DFT results

scalar-relativistic PBE0 gives a free pair of neutral nickel and arsenic atoms (lowest potential curve found, separated-atom asymptote set to zero) (remark: not checked against measurements) a two-body interaction energy at 1.2 Å separation of 34.49 eV, a two-body interaction energy at 1.3 Å separation of 20.57 eV, a two-body interaction energy at 1.4 Å separation of 11.93 eV, a two-body interaction energy at 1.5 Å separation of 6.352 eV, a two-body interaction energy at 1.6 Å separation of 2.869 eV and a two-body interaction energy at 1.8 Å separation of -0.521 eV.

scalar-relativistic MP2 predicts that an isolated pair of neutral Br and Ta atoms (lowest electronic state found, relative to the separate atoms) (remark: not checked against measurements; lacks spin-orbit coupling, which matters here; less sure, as one determinant describes the pair poorly) has a two-body interaction energy at 1.8 Å separation of 2.325 eV, a two-body interaction energy at 2 Å separation of -1.838 eV and a two-body interaction energy at 2.2 Å separation of -3.306 eV.

scalar-relativistic MP2 gives an isolated pair of neutral Sc and Cs atoms (lowest electronic state found, relative to the separate atoms) (remark: not checked against measurements) a two-body interaction energy at 0.4 Å separation of 3561.8 eV, a two-body interaction energy at 0.45 Å separation of 2602.1 eV, a two-body interaction energy at 0.5 Å separation of 1931.2 eV, a two-body interaction energy at 0.6 Å separation of 1079.8 eV, a two-body interaction energy at 0.7 Å separation of 646.1 eV and a two-body interaction energy at 0.8 Å separation of 415.5 eV.

scalar-relativistic r2SCAN predicts that an isolated pair of neutral F and Mn atoms (lowest electronic state found, relative to the separate atoms) (remark: not checked against measurements) has a two-body interaction energy at 0.9 Å separation of 48.42 eV, a two-body interaction energy at 1 Å separation of 29.29 eV, a two-body interaction energy at 1.1 Å separation of 16.08 eV, a two-body interaction energy at 1.2 Å separation of 7.355 eV, a two-body interaction energy at 1.3 Å separation of 1.899 eV and a two-body interaction energy at 1.4 Å separation of -1.289 eV.

scalar-relativistic MP2 gives a free pair of neutral helium and antimony atoms (lowest potential curve found, separated-atom asymptote set to zero) (remark: not checked against measurements) a two-body interaction energy at 2.4 Å separation of 0.474 eV, a two-body interaction energy at 2.6 Å separation of 0.263 eV, a two-body interaction energy at 2.8 Å separation of 0.142 eV, a two-body interaction energy at 3 Å separation of 0.075 eV and a two-body interaction energy at 3.25 Å separation of 0.032 eV.

scalar-relativistic PBE0 gives a free pair of neutral manganese and yttrium atoms (lowest potential curve found, separated-atom asymptote set to zero) (remark: not checked against measurements) a two-body interaction energy at 1.2 Å separation of 37.85 eV, a two-body interaction energy at 1.3 Å separation of 22.87 eV, a two-body interaction energy at 1.4 Å separation of 13.77 eV, a two-body interaction energy at 1.5 Å separation of 8.033 eV, a two-body interaction energy at 1.6 Å separation of 4.695 eV and a two-body interaction energy at 1.8 Å separation of 1.606 eV.

scalar-relativistic CCSD(T) predicts that a free pair of neutral cesium and tungsten atoms (lowest potential curve found, separated-atom asymptote set to zero) (remark: not checked against measurements; lacks spin-orbit coupling, which matters here) has a two-body interaction energy at 1.2 Å separation of 142.1 eV, a two-body interaction energy at 1.3 Å separation of 95.76 eV, a two-body interaction energy at 1.4 Å separation of 64.23 eV, a two-body interaction energy at 1.5 Å separation of 43.16 eV, a two-body interaction energy at 1.6 Å separation of 29.06 eV and a two-body interaction energy at 1.8 Å separation of 12.84 eV.

scalar-relativistic CCSD(T) gives a free pair of neutral barium and rhenium atoms (lowest potential curve found, separated-atom asymptote set to zero) (remark: not checked against measurements; lacks spin-orbit coupling, which matters here) a two-body interaction energy at 2 Å separation of 2.592 eV, a two-body interaction energy at 2.2 Å separation of 0.412 eV and a two-body interaction energy at 2.4 Å separation of -0.205 eV.

scalar-relativistic MP2 gives a free pair of neutral lithium and aluminum atoms (lowest potential curve found, separated-atom asymptote set to zero) (remark: not checked against measurements) a two-body interaction energy at 0.6 Å separation of 88.90 eV, a two-body interaction energy at 0.7 Å separation of 54.21 eV, a two-body interaction energy at 0.8 Å separation of 34.52 eV, a two-body interaction energy at 0.9 Å separation of 23.06 eV, a two-body interaction energy at 1 Å separation of 16.13 eV and a two-body interaction energy at 1.1 Å separation of 11.71 eV.

scalar-relativistic CCSD(T) predicts that a free pair of neutral oxygen and gold atoms (lowest potential curve found, separated-atom asymptote set to zero) (remark: not checked against measurements) has a two-body interaction energy at 1.8 Å separation of -1.911 eV.

scalar-relativistic PBE0 gives a free pair of neutral rubidium and palladium atoms (lowest potential curve found, separated-atom asymptote set to zero) (remark: not checked against measurements) a two-body interaction energy at 1.3 Å separation of 47.39 eV, a two-body interaction energy at 1.4 Å separation of 29.91 eV, a two-body interaction energy at 1.5 Å separation of 18.61 eV, a two-body interaction energy at 1.6 Å separation of 11.31 eV, a two-body interaction energy at 1.8 Å separation of 3.633 eV and a two-body interaction energy at 2 Å separation of 0.603 eV.

scalar-relativistic r2SCAN gives a free pair of neutral neon and cadmium atoms (lowest potential curve found, separated-atom asymptote set to zero) (remark: not checked against measurements) a two-body interaction energy at 1.1 Å separation of 55.95 eV, a two-body interaction energy at 1.2 Å separation of 35.74 eV, a two-body interaction energy at 1.3 Å separation of 22.87 eV, a two-body interaction energy at 1.4 Å separation of 14.75 eV, a two-body interaction energy at 1.5 Å separation of 9.626 eV and a two-body interaction energy at 1.6 Å separation of 6.373 eV.

scalar-relativistic Hartree-Fock gives a free pair of neutral calcium and lutetium atoms (lowest potential curve found, separated-atom asymptote set to zero) (remark: not checked against measurements) a two-body interaction energy at 2.2 Å separation of 3.189 eV, a two-body interaction energy at 2.4 Å separation of 1.704 eV, a two-body interaction energy at 2.6 Å separation of 0.750 eV and a two-body interaction energy at 2.8 Å separation of 0.174 eV.

scalar-relativistic LDA predicts that an isolated pair of neutral P and Lu atoms (lowest electronic state found, relative to the separate atoms) (remark: not checked against measurements) has a two-body interaction energy at 1.2 Å separation of 45.50 eV, a two-body interaction energy at 1.3 Å separation of 28.40 eV, a two-body interaction energy at 1.4 Å separation of 17.62 eV, a two-body interaction energy at 1.5 Å separation of 10.59 eV, a two-body interaction energy at 1.6 Å separation of 5.652 eV and a two-body interaction energy at 1.8 Å separation of -0.400 eV.

scalar-relativistic LDA predicts that an isolated pair of neutral Te and Xe atoms (lowest electronic state found, relative to the separate atoms) (remark: not checked against measurements) has a two-body interaction energy at 0.35 Å separation of 10023.2 eV, a two-body interaction energy at 0.4 Å separation of 7026.5 eV, a two-body interaction energy at 0.45 Å separation of 5044.8 eV, a two-body interaction energy at 0.5 Å separation of 3722.9 eV, a two-body interaction energy at 0.6 Å separation of 2075.5 eV and a two-body interaction energy at 0.7 Å separation of 1240.2 eV.

scalar-relativistic LDA gives a free pair of neutral zirconium and cesium atoms (lowest potential curve found, separated-atom asymptote set to zero) (remark: not checked against measurements) a two-body interaction energy at 2.4 Å separation of -0.051 eV, a two-body interaction energy at 2.6 Å separation of -0.668 eV, a two-body interaction energy at 2.8 Å separation of -0.958 eV and a two-body interaction energy at 3 Å separation of -1.133 eV.

scalar-relativistic LDA predicts that an isolated pair of neutral Be and C atoms (lowest electronic state found, relative to the separate atoms) (remark: not checked against measurements) has a two-body interaction energy at 0.25 Å separation of 421.9 eV, a two-body interaction energy at 0.3 Å separation of 280.7 eV, a two-body interaction energy at 0.35 Å separation of 193.1 eV, a two-body interaction energy at 0.4 Å separation of 136.9 eV, a two-body interaction energy at 0.45 Å separation of 100.1 eV and a two-body interaction energy at 0.5 Å separation of 75.33 eV.

scalar-relativistic LDA gives a free pair of neutral lithium and sulfur atoms (lowest potential curve found, separated-atom asymptote set to zero) (remark: not checked against measurements) a two-body interaction energy at 0.6 Å separation of 90.49 eV, a two-body interaction energy at 0.7 Å separation of 54.35 eV, a two-body interaction energy at 0.8 Å separation of 34.70 eV, a two-body interaction energy at 0.9 Å separation of 23.33 eV, a two-body interaction energy at 1 Å separation of 15.88 eV and a two-body interaction energy at 1.1 Å separation of 10.32 eV.

scalar-relativistic CCSD(T) gives an isolated pair of neutral Zn and Cs atoms (lowest electronic state found, relative to the separate atoms) (remark: not checked against measurements) a two-body interaction energy at 0.45 Å separation of 3274.2 eV, a two-body interaction energy at 0.5 Å separation of 2352.4 eV, a two-body interaction energy at 0.6 Å separation of 1312.5 eV, a two-body interaction energy at 0.7 Å separation of 780.1 eV, a two-body interaction energy at 0.8 Å separation of 472.7 eV and a two-body interaction energy at 0.9 Å separation of 288.3 eV.

scalar-relativistic Hartree-Fock gives a free pair of neutral nickel and indium atoms (lowest potential curve found, separated-atom asymptote set to zero) (remark: not checked against measurements) a two-body interaction energy at 1.3 Å separation of 43.75 eV, a two-body interaction energy at 1.4 Å separation of 29.10 eV, a two-body interaction energy at 1.5 Å separation of 19.69 eV, a two-body interaction energy at 1.6 Å separation of 13.36 eV, a two-body interaction energy at 1.8 Å separation of 6.435 eV and a two-body interaction energy at 2 Å separation of 3.300 eV.

scalar-relativistic PBE0 predicts that a free pair of neutral hydrogen and manganese atoms (lowest potential curve found, separated-atom asymptote set to zero) (remark: not checked against measurements) has a two-body interaction energy at 0.25 Å separation of 392.6 eV, a two-body interaction energy at 0.3 Å separation of 261.4 eV, a two-body interaction energy at 0.35 Å separation of 178.2 eV, a two-body interaction energy at 0.4 Å separation of 124.2 eV, a two-body interaction energy at 0.45 Å separation of 88.43 eV and a two-body interaction energy at 0.5 Å separation of 64.19 eV.

scalar-relativistic CCSD(T) gives an isolated pair of neutral Be and Cd atoms (lowest electronic state found, relative to the separate atoms) (remark: not checked against measurements) a two-body interaction energy at 1.6 Å separation of 4.969 eV, a two-body interaction energy at 1.8 Å separation of 2.611 eV, a two-body interaction energy at 2 Å separation of 1.339 eV, a two-body interaction energy at 2.4 Å separation of 0.270 eV and a two-body interaction energy at 2.6 Å separation of 0.113 eV.

scalar-relativistic Hartree-Fock gives a free pair of neutral tin and iodine atoms (lowest potential curve found, separated-atom asymptote set to zero) (remark: not checked against measurements) a two-body interaction energy at 1.4 Å separation of 62.02 eV, a two-body interaction energy at 1.5 Å separation of 42.67 eV, a two-body interaction energy at 1.6 Å separation of 29.25 eV, a two-body interaction energy at 1.8 Å separation of 13.03 eV, a two-body interaction energy at 2 Å separation of 4.822 eV and a two-body interaction energy at 2.2 Å separation of 0.793 eV.

scalar-relativistic r2SCAN gives a free pair of neutral magnesium and bismuth atoms (lowest potential curve found, separated-atom asymptote set to zero) (remark: not checked against measurements) a two-body interaction energy at 0.25 Å separation of 9417.9 eV, a two-body interaction energy at 0.3 Å separation of 6065.4 eV, a two-body interaction energy at 0.35 Å separation of 4106.2 eV, a two-body interaction energy at 0.4 Å separation of 2880.4 eV, a two-body interaction energy at 0.45 Å separation of 2065.3 eV and a two-body interaction energy at 0.5 Å separation of 1507.6 eV.

scalar-relativistic r2SCAN gives a free pair of neutral sulfur and zirconium atoms (lowest potential curve found, separated-atom asymptote set to zero) (remark: not checked against measurements) a two-body interaction energy at 0.2 Å separation of 11604.3 eV, a two-body interaction energy at 0.25 Å separation of 7102.0 eV, a two-body interaction energy at 0.3 Å separation of 4642.4 eV, a two-body interaction energy at 0.35 Å separation of 3217.7 eV, a two-body interaction energy at 0.4 Å separation of 2321.0 eV and a two-body interaction energy at 0.45 Å separation of 1668.0 eV.

scalar-relativistic ωB97M-V predicts that a free pair of neutral magnesium and argon atoms (lowest potential curve found, separated-atom asymptote set to zero) (remark: not checked against measurements) has a two-body interaction energy at 0.125 Å separation of 10899.2 eV, a two-body interaction energy at 0.15 Å separation of 7987.1 eV, a two-body interaction energy at 0.2 Å separation of 4642.1 eV, a two-body interaction energy at 0.25 Å separation of 2918.7 eV, a two-body interaction energy at 0.3 Å separation of 1967.2 eV and a two-body interaction energy at 0.35 Å separation of 1407.9 eV.

scalar-relativistic ωB97M-V gives a free pair of neutral sulfur and gold atoms (lowest potential curve found, separated-atom asymptote set to zero) (remark: not checked against measurements) a two-body interaction energy at 0.3 Å separation of 7416.3 eV, a two-body interaction energy at 0.35 Å separation of 4987.0 eV, a two-body interaction energy at 0.4 Å separation of 3463.7 eV, a two-body interaction energy at 0.45 Å separation of 2454.2 eV, a two-body interaction energy at 0.5 Å separation of 1775.9 eV and a two-body interaction energy at 0.6 Å separation of 992.9 eV.

scalar-relativistic CCSD(T) gives a free pair of neutral magnesium and bromine atoms (lowest potential curve found, separated-atom asymptote set to zero) (remark: not checked against measurements) a two-body interaction energy at 1.2 Å separation of 36.17 eV, a two-body interaction energy at 1.3 Å separation of 24.63 eV, a two-body interaction energy at 1.4 Å separation of 16.17 eV, a two-body interaction energy at 1.5 Å separation of 10.03 eV, a two-body interaction energy at 1.6 Å separation of 5.653 eV and a two-body interaction energy at 1.8 Å separation of 0.535 eV.

scalar-relativistic MP2 predicts that a free pair of neutral chlorine and vanadium atoms (lowest potential curve found, separated-atom asymptote set to zero) (remark: not checked against measurements) has a two-body interaction energy at 0.2 Å separation of 7565.8 eV, a two-body interaction energy at 0.25 Å separation of 4854.4 eV, a two-body interaction energy at 0.3 Å separation of 3192.7 eV, a two-body interaction energy at 0.35 Å separation of 2175.5 eV, a two-body interaction energy at 0.4 Å separation of 1539.9 eV and a two-body interaction energy at 0.45 Å separation of 1117.2 eV.

scalar-relativistic r2SCAN predicts that an isolated pair of neutral Li and Hf atoms (lowest electronic state found, relative to the separate atoms) (remark: not checked against measurements) has a two-body interaction energy at 0.125 Å separation of 9118.2 eV, a two-body interaction energy at 0.15 Å separation of 6518.9 eV, a two-body interaction energy at 0.2 Å separation of 3609.1 eV, a two-body interaction energy at 0.25 Å separation of 2180.5 eV, a two-body interaction energy at 0.3 Å separation of 1415.8 eV and a two-body interaction energy at 0.35 Å separation of 966.2 eV.

scalar-relativistic PBE0 gives a free pair of neutral nickel and niobium atoms (lowest potential curve found, separated-atom asymptote set to zero) (remark: not checked against measurements) a two-body interaction energy at 2 Å separation of -1.489 eV.

scalar-relativistic ωB97M-V gives a free pair of neutral titanium and tungsten atoms (lowest potential curve found, separated-atom asymptote set to zero) (remark: not checked against measurements; lacks spin-orbit coupling, which matters here) a two-body interaction energy at 1.6 Å separation of 2.492 eV, a two-body interaction energy at 1.8 Å separation of -0.860 eV and a two-body interaction energy at 2 Å separation of -1.489 eV.